Calculated properties

Crystal & Functional & Result \\
\hline
1-µm-thick GaAs layer doped at 1 × 10¹⁵ cm⁻³ & VASP (mBJ) & VBR 33.3 V; impact ionisation threshold for electrons 2.98 eV; electron drift velocity vd at breakdown 0.499 10⁷ cm/s; electric field for a hole ionisation coefficient of 10⁴ cm⁻¹ 0.341 MV/cm \\
1 µm of Al3InP4, doped to 1e15 cm⁻³ & VASP (PBE) & VBR 61.3 V; impact ionisation threshold for electrons 2.89 eV \\
1.7-µm-thick GaP layer doped at 1 × 10¹⁵ cm⁻³ & VASP (mBJ) & VBR 86.5 V; impact ionisation threshold for electrons 3.45 eV; electron drift velocity vd at breakdown 0.682 10⁷ cm/s \\
1-µm-thick AlAs layer doped at 1 × 10¹⁵ cm⁻³ & VASP (mBJ) & VBR 50.6 V; impact ionisation threshold for electrons 3.51 eV; electric field for a hole ionisation coefficient of 10⁴ cm⁻¹ 0.589 MV/cm \\
1.5-µm-thick AlGaAsP layer doped at 1 × 10¹⁵ cm⁻³ & VASP (PBE) & VBR 62.2 V; impact ionisation threshold for electrons 2.73 eV \\
4 µm of 3C-AlGaN2, doped to 1e16 cm⁻³ & VASP (PBE) & VBR 857 V; log10 of the tunneling current at the breakdown voltage -5.63 A/cm²; electric field for an electron ionisation coefficient of 10⁴ cm⁻¹ 3.42 MV/cm; electron drift velocity vd at breakdown 1.03 10⁷ cm/s; impact ionization (II) threshold for holes 3.81 eV \\
cubic (3C) SiC film 10 microns thick with a dopant density of 1 x 10^16 cm^-3 & VASP (mBJ) & VBR 619 V; electron drift velocity vd at breakdown 1.28 10⁷ cm/s; impact ionization (II) threshold for holes 3.68 eV \\
1.38 µm of (GeSi)(Si), doped to 2e15 cm⁻³ & diode avalanche simulation with ionisation coefficients from HSE06-matched PBE bands and PBE phonons & VBR 40.9 V \\
1.5-µm-thick AlGa3As3P layer doped at 1 × 10¹⁵ cm⁻³ & diode avalanche simulation with ionisation coefficients from HSE06-matched PBE bands and PBE phonons & VBR 59.5 V \\
0.5-µm-thick Al3GaAs3P layer doped at 1 × 10¹⁵ cm⁻³ & VASP (mBJ) & VBR 29.4 V; impact ionisation threshold for electrons 3.35 eV; electron drift velocity vd at breakdown 0.575 10⁷ cm/s \\
1-µm-thick Ga4AsP3 layer doped at 1 × 10¹⁵ cm⁻³ & diode avalanche simulation with ionisation coefficients from HSE06-matched PBE bands and PBE phonons & VBR 47.4 V \\
Ga2AsP (thickness 0.9 µm, doping 1.5e16 cm⁻³) & VASP (mBJ) & VBR 42.2 V; impact ionisation threshold for electrons 3.16 eV \\
1.5-µm-thick AlSb layer doped at 1 × 10¹⁵ cm⁻³ & VASP (PBE) & VBR 39.0 V; electron drift velocity vd at breakdown 0.608 10⁷ cm/s; electric field for a hole ionisation coefficient of 10⁴ cm⁻¹ 0.304 MV/cm \\
20 µm thick 2H-C layer doped at 2.8 × 10¹⁶ cm⁻³ & Quantum ESPRESSO (PBE) & VBR 1060 V; electron drift velocity vd at breakdown 1.47 10⁷ cm/s; impact ionization (II) threshold for holes 6.40 eV \\
cubic (3C) AlGa3N4 film 7 microns thick with a dopant density of 1 x 10^16 cm^-3 & Quantum ESPRESSO (PBE) & VBR 892 V; log10 of the tunneling current at the breakdown voltage -6.30 A/cm²; electric field for an electron ionisation coefficient of 10⁴ cm⁻¹ 2.53 MV/cm; impact ionization (II) threshold for holes 3.27 eV \\
1.4 µm of InP, doped to 2e16 cm⁻³ & VASP (PBE) & VBR 40.6 V; log10 of the tunneling current at the breakdown voltage 2.42 A/cm²; impact ionisation threshold for electrons 2.79 eV; electron drift velocity vd at breakdown 0.607 10⁷ cm/s; electric field for a hole ionisation coefficient of 10⁴ cm⁻¹ 0.300 MV/cm \\
1 µm of AlP, doped to 1e15 cm⁻³ & VASP (PBE) & VBR 57.2 V; impact ionisation threshold for electrons 3.20 eV \\
0.59-µm-thick AlIn3As4 layer doped at 1 × 10¹⁵ cm⁻³ & VASP (mBJ) & VBR 22.4 V; log10 of the tunneling current at the breakdown voltage -7.73 A/cm²; impact ionisation threshold for electrons 2.99 eV; electron drift velocity vd at breakdown 0.423 10⁷ cm/s \\
2H-BN (thickness 20 µm, doping 3.7e15 cm⁻³) & VASP (PBE) & VBR 7570 V; critical electric field 4.79 MV/cm; impact ionization (II) threshold for holes 7.24 eV \\
1.15-µm-thick AlGaSb2 layer doped at 1 × 10¹⁵ cm⁻³ & VASP (PBE) & VBR 21.3 V; log10 of the tunneling current at the breakdown voltage -1.55 A/cm²; electron drift velocity vd at breakdown 0.462 10⁷ cm/s; electric field for a hole ionisation coefficient of 10⁴ cm⁻¹ 0.176 MV/cm \\
0.7-µm-thick AlGaAs2 layer doped at 5 × 10¹⁵ cm⁻³ & VASP (mBJ) & VBR 30.5 V; impact ionisation threshold for electrons 3.13 eV \\
15-micron 4H-GaN layer with 8E15/cm³ doping & VASP (mBJ) & VBR 2650 V; electric field for an electron ionisation coefficient of 10⁴ cm⁻¹ 4.24 MV/cm \\
0.96-µm-thick Al3GaAs2Sb2 layer doped at 1 × 10¹⁵ cm⁻³ & VASP (mBJ) & VBR 35.3 V; log10 of the tunneling current at the breakdown voltage -17.8 A/cm²; impact ionisation threshold for electrons 2.70 eV; electron drift velocity vd at breakdown 0.488 10⁷ cm/s \\
2H-Al2GaInN4 (thickness 8 µm, doping 2e15 cm⁻³) & VASP (mBJ) & VBR 2460 V; critical electric field 3.23 MV/cm; log10 of the tunneling current at the breakdown voltage -3.67 A/cm²; electric field for an electron ionisation coefficient of 10⁴ cm⁻¹ 4.03 MV/cm \\